{"formula": "amorphous HfO2 with 6.7 OH per nm²", "case": "reaction C6H15Si* + H2O → C6H16OSi + H* at a full inhibitor layer of butyl(dimethylamino)dimethylsilane (bound by SiMe2(nBu)(NMe2) + H* → SiC6H15* + C2H7N; 2.5 per nm²), 1.19 nm² cell", "xc": "HSE06-D3(BJ)//r²SCAN+rVV10", "remark": "r2SCAN+rVV10 missed its lab check on layers' densities and losses; one patch of a glass that a learned potential made; the saddle may be that of another motion", "activation barrier (from the adsorbed state) [eV]": 1.23, "transition-state energy (relative to the separated reactants) [eV]": 0.34}
{"formula": "clean TiN(100) surface", "case": "Co(CO)3(NO) adsorbed on a full inhibitor layer of aniline (bound by aniline → C6H6N* + ½ H2; 4.5 per nm²), A = 1.78 nm² per cell", "xc": "optB88-vdW//r²SCAN+rVV10", "remark": "not checked against measurements", "molecular adsorption energy (negative if bound) [eV]": -0.39}
{"formula": "bare W(110)", "case": "reaction [C6H6N]* + Ta(NMe2)5 → NMe2* + [C6H6N]Ta(NMe2)4* (Ta(NMe2)5 = pentakis(dimethylamido)tantalum) at a full inhibitor layer of aniline (bound by aniline → C6H6N* + ½ H2; 2.7 per nm²), less one molecule per cell,, 1.48 nm² cell, gas at 10 Pa", "xc": "transition-state theory on optB88-vdW//r²SCAN+rVV10", "remark": "not checked against measurements; from a constrained structure, not a true saddle; with estimated vibrations", "Arrhenius activation energy of the reaction from the adsorbed state (250 °C) [eV]": 1.85, "log10 of the rate constant of the reaction from the adsorbed state in s⁻¹ (250 °C)": -8.2, "log10 of the reverse rate constant in s⁻¹ (250 °C)": -3.4, "log10 of the reaction probability per collision (250 °C)": -17.0}
{"formula": "a-SiO₂ slab with 4.1 surface OH per nm²", "case": "reaction O-H* + Ru(EtCp)2 → O-Ru(EtCp)* + EtCpH (Ru(EtCp)2 = bis(ethylcyclopentadienyl)ruthenium) at a full inhibitor layer of 2,2,6,6-tetramethyl-3,5-heptanedione (enol) (bound by Hthd + OH* → C11H19O2* + H2O; 1.4 per nm²), less one molecule per cell,, 10 Pa gas pressure, 1.45 nm² cell", "xc": "transition-state theory on ωB97M-V//r²SCAN+rVV10", "remark": "not checked against measurements; one patch of a glass that a learned potential made; the slab has a lower form; with estimated vibrations", "log10 of the rate constant of desorption of the gaseous product in s⁻¹ (250 °C)": 0.1}
{"formula": "bare Ru(0001)", "case": "reaction [C4H10O3Si]H* + RuO4 → [C4H10O3Si]ORuO2(OH)* at a full inhibitor layer of butyltrihydroxysilane (bound by Si(nBu)(OH)3 → SiC4H11O3* + ½ H2; 5.1 per nm²), 1.57 nm² cell, gas at 10 Pa", "xc": "transition-state theory on optB88-vdW//r²SCAN+rVV10", "remark": "not checked against measurements; the adsorbed precursor is ionized, so this holds only at about one per cell; with estimated vibrations", "log10 of the net rate per site in s⁻¹, ignoring competing reactions (150 °C)": -6.7, "log10 of the net rate per site in s⁻¹, ignoring competing reactions (250 °C)": -5.6, "log10 of the net rate per site in s⁻¹, ignoring competing reactions (350 °C)": -4.7}